DFT results

With rev-vdW-DF2, we obtain for an ordered monolayer of the carboxylic acid C5H10O2 (R-COOH → RCOO* + H*, R = butyl, H* on a surface anion) on bare monoclinic HfO2(-111) (2.29 molecules per nm², 1 per cell) (remark: this kind of calculation missed its lab check; such changes were mostly too negative) a WF shift vs. uncoated substrate (flat-band vacuum-level step) of -1.53 eV.

With rev-vdW-DF2//r2SCAN+rVV10, we obtain for the reaction H(g) → H(surface) on initially bare Cu(100), after adsorbing 3.9 H per nm² (1.01 nm² cell) (remark: r2SCAN+rVV10 missed its lab check) an integral reaction energy at this coverage, averaged from zero coverage of -2.53 eV.

With ωB97M-V with measured sublimation enthalpies and rev-vdW-DF2's formation energy of the solid, we obtain for the reaction 31/2 [NiCl2]2(g) + 7 H2(g) + 12 SiH4(g) → Ni31Si12(s) + 62 HCl(g) (remark: this method missed its lab check) a heat of reaction at 298 K (ΔH) of -40.49 eV.

Calculations on the Σ29 (730)[001] symmetric tilt grain boundary in bcc Fe with DFT (r2SCAN) (remark: not checked against measurements) yield a bulk W_sep on the GB planes of 5.00 J/m2.